crystal  symmetry  theory  result
BaNi₃As₃  No. 223  DFT (r2SCAN)  bare conduction-electron plasma energy E_p 3.83 eV; lowest plasmon excitation energy 3.03 eV; width of the transparent region above the plasmon frequency 0.00 eV; −ε_1/ε_2 at 633 nm 1.1; total solar absorptance of an opaque surface 34 %; luminous transmittance T_lum for a 10 nm thin film 43 %
Au₄Sn₂BiSb  No. 139  DFT (r2SCAN)  bare conduction-electron plasma energy E_p 8.86 eV; minimum unscreened plasma energy over polarizations 8.16 eV; lowest plasmon excitation energy 9.90 eV; −ε_1/ε_2 at 633 nm 1.0; total solar absorptance of an opaque surface 15 %; luminous transmittance T_lum for a 10 nm thin film 14 %
Ca₂AgIn  No. 225  DFT (r2SCAN)  bare conduction-electron plasma energy E_p 5.45 eV; lowest plasmon excitation energy 10.47 eV; −ε_1/ε_2 at 633 nm 0.42; total solar absorptance of an opaque surface 34 %; luminous transmittance T_lum for a 10 nm thin film 49 %; mean imaginary dielectric constant ε₂ due to interband transitions at wavelengths of 800 to 2500 nm 17
cubic perovskite SrPdH₃  -  DFT (r2SCAN)  bare conduction-electron plasma energy E_p 5.60 eV; lowest plasmon excitation energy 2.23 eV; width of the transparent region above the plasmon frequency 0.08 eV; −ε_1/ε_2 at 633 nm 5.4; total solar absorptance of an opaque surface 33 %; luminous transmittance T_lum for a 10 nm thin film 88 %
MoRu₃Ga₂  No. 123  DFT (r2SCAN)  bare conduction-electron plasma energy E_p 5.55 eV; minimum unscreened plasma energy over polarizations 3.66 eV; lowest plasmon excitation energy 23.14 eV; total solar absorptance of an opaque surface 42 %; luminous transmittance T_lum for a 10 nm thin film 15 %; hyperbolic spectral bandwidth Δ(ħω) 0.00 eV
Sc₅MgRu₄  No. 123  DFT (r2SCAN)  bare conduction-electron plasma energy E_p 5.21 eV; lowest plasmon excitation energy 11.38 eV; total solar absorptance of an opaque surface 42 %; luminous transmittance T_lum for a 10 nm thin film 30 %; hyperbolic spectral bandwidth Δ(ħω) 0.00 eV; mean imaginary dielectric constant ε₂ due to interband transitions at wavelengths of 800 to 2500 nm 20
AgGa₄  No. 63  DFT (r2SCAN)  bare conduction-electron plasma energy E_p 6.30 eV; minimum unscreened plasma energy over polarizations 5.29 eV; lowest plasmon excitation energy 13.27 eV; −ε_1/ε_2 at 633 nm 0.36; total solar absorptance of an opaque surface 26 %; luminous transmittance T_lum for a 10 nm thin film 10 %
MgRhGa  P-6m2  DFT (r2SCAN)  bare conduction-electron plasma energy E_p 6.41 eV; minimum unscreened plasma energy over polarizations 3.81 eV; lowest plasmon excitation energy 14.72 eV; −ε_1/ε_2 at 633 nm 0.03; total solar absorptance of an opaque surface 39 %; luminous transmittance T_lum for a 10 nm thin film 24 %